DFT results

Within r2SCAN+rVV10, a single Pb atom adsorbed on Ru(0001) with a monolayer of H in the fcc hollow sites is found to have a distance to the nearest H atom (at the easiest hop's saddle) of 2.24 Å, a height above the clean surface's outermost atom (at the easiest hop's saddle) of 1.48 Å, a Bader charge (at the easiest hop's saddle) of 0.64 e and a magnitude of its Hirshfeld spin moment (at the easiest hop's saddle) of 0.00 μB. a single antimony atom on the TiN(111) surface capped by a full NH monolayer at the lattice sites of the next nitrogen layer was studied in r2SCAN+rVV10 (remark: an idealized termination), where its distance to the nearest H atom (at the easiest hop's saddle) equals 1.76 Å, its height above the clean surface's outermost atom (at the easiest hop's saddle) equals 0.81 Å, its Bader charge (at the easiest hop's saddle) equals 1.26 e and its magnitude of its Hirshfeld spin moment (at the easiest hop's saddle) equals 0.00 μB. Within r2SCAN+rVV10, Sn adatom/4H-SiC(0001):H (one H on each outermost Si) is found to have a distance to the nearest H atom (at its lowest site) of 2.07 Å, a height above the clean surface's outermost atom (at its lowest site) of 2.05 Å, a Bader charge (at its lowest site) of 0.04 e and a magnitude of its Hirshfeld spin moment (at its lowest site) of 1.70 μB.